Y3Ru2Si3 (space group #63) by DFT-r2SCAN => V/N 19.3 Å³/atom